First-principles data

Compound & Case & Functional & Remark & Energy above the wurtzite phase [meV per formula unit] \\
\hline
Na/Ga co-doped zinc-blende ZnO (4.17% Na and 4.17% Ga, as fractions of cation sites) & unstressed, disorder represented by a single Zn$_{44}$Na$_2$Ga$_2$O$_{48}$ quasirandom cell & r²SCAN & not checked against measurements & 28.2 \\
layered hexagonal (held flat) AlN with Zn on 25% of the cation sites and Mo on 8.33% of the cation sites & stress-free, one quasi-random Al32Zn12Mo4N48 cell & DFT-LDA & not checked against measurements; an electronic state is unsure; a structure has almost no gap, so the k-mesh may be too coarse & 164.8 \\
h-BN-like bulk Al$_{0.75}$Sc$_{0.25}$N (layers kept flat) with 2.08% cation-site Hf and 2.08% anion-site C substitution & unstressed, disorder represented by a single Al$_{35}$Sc$_{12}$HfCN$_{47}$ quasirandom cell & GGA-PBEsol & not checked against measurements & 67.7 \\
rocksalt-structured ZnO with 8.33% of its cation sites taken by Na and 8.33% by Sc & unstressed, disorder represented by a single Zn$_{40}$Na$_4$Sc$_4$O$_{48}$ quasirandom cell & GGA-PBEsol & the same calculation in r2SCAN+rVV10 missed its lab check & 95.0 \\
rock salt AlN with Ga on 12.5% of the cation sites and Lu on 12.5% of the cation sites & stress-free, one quasi-random Al36Ga6Lu6N48 cell & HSE06 on r²SCAN+rVV10 geometries & the same calculation in r2SCAN+rVV10 missed its lab check & 372.1 \\
zinc blende AlN with Be on 12.5% of the cation sites and Hf on 12.5% of the cation sites & stress-free, one quasi-random Al36Be6Hf6N48 cell & r²SCAN+rVV10 & not checked against measurements & 43.7 \\
cubic zinc blende GaN with P replacing 4.17% of the anions & supercell of Ga$_{48}$P$_2$N$_{46}$, σ$_{ij}$ = 0 for all components & r²SCAN+rVV10 & not checked against measurements & 12.5 \\
rock salt AlN with P on 8.33% of the anion sites & supercell of Al$_{48}$P$_4$N$_{44}$, σ$_{ij}$ = 0 for all components & HSE06 on r²SCAN+rVV10 geometries & the same calculation in r2SCAN+rVV10 missed its lab check & 436.5 \\
Fe-doped layered hexagonal AlN (4.17% of cation sites, layers held flat) & unstressed, disorder represented by a single Al$_{46}$Fe$_2$N$_{48}$ quasirandom cell & r²SCAN & not checked against measurements & 223.7 \\
Li/Si co-doped zinc-blende GaN (4.17% Li and 8.33% Si, as fractions of cation sites) & unstressed, disorder represented by a single Ga$_{42}$Si$_4$Li$_2$N$_{48}$ quasirandom cell & r²SCAN & not checked against measurements & 41.6 \\
Sr/Ti co-doped zinc-blende AlN (4.17% Sr and 4.17% Ti, as fractions of cation sites) & unstressed, disorder represented by a single Al$_{44}$Sr$_2$Ti$_2$N$_{48}$ quasirandom cell & r²SCAN & not checked against measurements & 71.2 \\
cubic zinc blende Al$_{0.75}$Sc$_{0.25}$N with P replacing 4.17% of the anions & unstressed, disorder represented by a single Al$_{36}$Sc$_{12}$P$_2$N$_{46}$ quasirandom cell & r²SCAN+rVV10 & not checked against measurements & 102.6 \\